Simulation summary

| formula | symmetry | theory | result |
|---|---|---|---|
| Ca<sub>8</sub>In<sub>2</sub>Bi | C2/m, no. 12 | DFT (r2SCAN) | mean Bader basin volume (Ca) 19.8 Å³; mean Bader basin volume (In) 70.5 Å³; mean Bader basin volume (Bi) 68.7 Å³ |
| CoPt<sub>9</sub>Sn<sub>2</sub> | P4/mmm, no. 123 | DFT (r2SCAN) | mean Bader basin volume (Co) 9.9 Å³; mean Bader basin volume (Pt) 16.9 Å³; mean Bader basin volume (Sn) 13.4 Å³ |
| Ra2N2I | C2/c | r2SCAN+rVV10 | mean Bader basin volume (Ra) 31.6 Å³; mean Bader basin volume (N) 16.2 Å³; mean Bader basin volume (I) 48.9 Å³ |
| AgGeSbO<sub>5</sub> | C2/c, no. 15 | DFT (r2SCAN) | mean Bader basin volume (Ag) 18.0 Å³; mean Bader basin volume (Ge) 7.7 Å³; mean Bader basin volume (Sb) 8.7 Å³; mean Bader basin volume (O) 13.5 Å³ |
| Cs<sub>2</sub>RbH<sub>3</sub> | I4/mmm, no. 139 | r2SCAN+rVV10 | mean Bader basin volume (Cs) 41.6 Å³; mean Bader basin volume (Rb) 33.0 Å³; mean Bader basin volume (H) 20.3 Å³ |
| C<sub>14</sub>H<sub>10</sub>N<sub>2</sub>O<sub>6</sub>V | P-1, no. 2 | r2SCAN+rVV10 | mean Bader basin volume (N) 12.7 Å³; mean Bader basin volume (H) 5.4 Å³; mean Bader basin volume (V) 7.6 Å³; mean Bader basin volume (C) 9.6 Å³; mean Bader basin volume (O) 16.8 Å³ |
| Sr<sub>3</sub>Ca<sub>5</sub> | Cmmm, no. 65 | DFT (r2SCAN) | mean Bader basin volume (Sr) 34.8 Å³; mean Bader basin volume (Ca) 55.8 Å³ |
| Ni3Fe4(PO4)6 | P-1 | r2SCAN+U | mean Bader basin volume (Ni) 9.8 Å³; mean Bader basin volume (Fe) 7.7 Å³; mean Bader basin volume (P) 2.7 Å³; mean Bader basin volume (O) 13.5 Å³ |
| Cu<sub>6</sub>FeGeSe<sub>8</sub> | F-43m, no. 216 | DFT (r2SCAN) | mean Bader basin volume (Cu) 14.5 Å³; mean Bader basin volume (Fe) 13.3 Å³; mean Bader basin volume (Ge) 16.4 Å³; mean Bader basin volume (Se) 27.1 Å³ |
| TiV<sub>2</sub>PdN | P4/mmm, no. 123 | DFT (r2SCAN) | mean Bader basin volume (Ti) 9.6 Å³; mean Bader basin volume (V) 10.7 Å³; mean Bader basin volume (Pd) 22.8 Å³; mean Bader basin volume (N) 10.2 Å³ |
| byströmite (MgSb<sub>2</sub>O<sub>6</sub>) | - | DFT (r2SCAN) | mean Bader basin volume (Mg) 4.5 Å³; mean Bader basin volume (Sb) 8.9 Å³; mean Bader basin volume (O) 13.1 Å³ |
| Na3Mg2CoO6 | C2/m | r2SCAN+U | mean Bader basin volume (Na) 7.6 Å³; mean Bader basin volume (Mg) 4.5 Å³; mean Bader basin volume (Co) 6.7 Å³; mean Bader basin volume (O) 14.0 Å³ |
| Sc<sub>2</sub>ZrAu<sub>2</sub> | P4/mbm, no. 127 | DFT (r2SCAN) | mean Bader basin volume (Sc) 11.4 Å³; mean Bader basin volume (Zr) 21.9 Å³; mean Bader basin volume (Au) 29.3 Å³ |
| BaNiCuSi | P6<sub>3</sub>mc, no. 186 | DFT (r2SCAN) | mean Bader basin volume (Ba) 28.6 Å³; mean Bader basin volume (Ni) 16.5 Å³; mean Bader basin volume (Cu) 16.2 Å³; mean Bader basin volume (Si) 20.5 Å³ |
| Hf<sub>3</sub>Ni<sub>2</sub>Pt<sub>2</sub>As<sub>4</sub> | Pm, no. 6 | DFT (r2SCAN) | mean Bader basin volume (Hf) 13.3 Å³; mean Bader basin volume (Ni) 12.5 Å³; mean Bader basin volume (Pt) 21.1 Å³; mean Bader basin volume (As) 19.9 Å³ |
| MgMnGaO4 | P4122 | r2SCAN+U | mean Bader basin volume (Mg) 5.3 Å³; mean Bader basin volume (Mn) 7.8 Å³; mean Bader basin volume (Ga) 7.0 Å³; mean Bader basin volume (O) 13.6 Å³ |
| PbTiO3 | C2/m | r2SCAN+rVV10 | mean Bader basin volume (Pb) 21.3 Å³; mean Bader basin volume (Ti) 7.0 Å³; mean Bader basin volume (O) 13.4 Å³ |
| Se2S | P1 | r2SCAN+rVV10 | mean Bader basin volume (Se) 29.5 Å³; mean Bader basin volume (S) 26.4 Å³ |
| WMoSe2S2 | P3m1 | r2SCAN+rVV10 | mean Bader basin volume (W) 13.5 Å³; mean Bader basin volume (Mo) 13.1 Å³; mean Bader basin volume (Se) 23.2 Å³; mean Bader basin volume (S) 21.5 Å³ |
| SrAu<sub>3</sub>Ga<sub>2</sub> | C2/m, no. 12 | DFT (r2SCAN) | mean Bader basin volume (Sr) 18.7 Å³; mean Bader basin volume (Au) 24.7 Å³; mean Bader basin volume (Ga) 15.8 Å³ |
| C<sub>9</sub>H<sub>9</sub>NO<sub>3</sub>S | P-1, no. 2 | r2SCAN+rVV10 | mean Bader basin volume (C) 9.6 Å³; mean Bader basin volume (H) 6.1 Å³; mean Bader basin volume (O) 18.3 Å³; mean Bader basin volume (N) 11.3 Å³; mean Bader basin volume (S) 5.6 Å³ |
| Cs<sub>2</sub>AgCl<sub>5</sub> | I4mm, no. 107 | r2SCAN+rVV10 | mean Bader basin volume (Cs) 36.4 Å³; mean Bader basin volume (Ag) 17.4 Å³; mean Bader basin volume (Cl) 30.5 Å³ |
| Ca<sub>3</sub>Ag<sub>4</sub>Ga<sub>2</sub> | C2/m, no. 12 | DFT (r2SCAN) | mean Bader basin volume (Ca) 14.7 Å³; mean Bader basin volume (Ag) 28.2 Å³; mean Bader basin volume (Ga) 23.7 Å³ |
| ZrIr<sub>6</sub>Si<sub>4</sub> | P-6m2, no. 187 | DFT (r2SCAN) | mean Bader basin volume (Zr) 13.5 Å³; mean Bader basin volume (Ir) 18.6 Å³; mean Bader basin volume (Si) 8.3 Å³ |
| VMnAlC | P-3m1, no. 164 | DFT (r2SCAN) | mean Bader basin volume (V) 10.1 Å³; mean Bader basin volume (Mn) 11.2 Å³; mean Bader basin volume (Al) 15.2 Å³; mean Bader basin volume (C) 9.8 Å³ |
| BaPd<sub>3</sub>Au<sub>2</sub> | P6/mmm, no. 191 | DFT (r2SCAN) | mean Bader basin volume (Ba) 24.2 Å³; mean Bader basin volume (Pd) 19.3 Å³; mean Bader basin volume (Au) 20.5 Å³ |
| C<sub>2</sub>H<sub>3</sub>KN<sub>10</sub>O<sub>3</sub> | P2<sub>1</sub>/c, no. 14 | r2SCAN+rVV10 | mean Bader basin volume (K) 19.6 Å³; mean Bader basin volume (C) 5.1 Å³; mean Bader basin volume (O) 17.0 Å³; mean Bader basin volume (N) 11.8 Å³; mean Bader basin volume (H) 2.0 Å³ |
| Fr<sub>2</sub>LiTlCl<sub>6</sub> | Fm-3m, no. 225 | r2SCAN+rVV10 | mean Bader basin volume (Fr) 39.2 Å³; mean Bader basin volume (Li) 3.9 Å³; mean Bader basin volume (Tl) 17.3 Å³; mean Bader basin volume (Cl) 30.5 Å³ |
| Cu3Ni4ZrO12 | Im-3 | r2SCAN+U | mean Bader basin volume (Cu) 9.2 Å³; mean Bader basin volume (Ni) 7.0 Å³; mean Bader basin volume (Zr) 10.2 Å³; mean Bader basin volume (O) 9.8 Å³ |
| MgPdPt2B | P4/mmm | DFT (r2SCAN) | mean Bader basin volume (Mg) 5.9 Å³; mean Bader basin volume (Pd) 18.4 Å³; mean Bader basin volume (Pt) 21.4 Å³; mean Bader basin volume (B) 5.6 Å³ |
| La<sub>3</sub>(TeO<sub>6</sub>)(BO<sub>3</sub>) | P6<sub>3</sub>, no. 173 | DFT (r2SCAN) | mean Bader basin volume (La) 18.5 Å³; mean Bader basin volume (B) 1.5 Å³; mean Bader basin volume (Te) 8.6 Å³; mean Bader basin volume (O) 14.5 Å³ |
| C3H2O4 | P41212 | r2SCAN+rVV10 | mean Bader basin volume (C) 5.1 Å³; mean Bader basin volume (H) 5.9 Å³; mean Bader basin volume (O) 16.5 Å³ |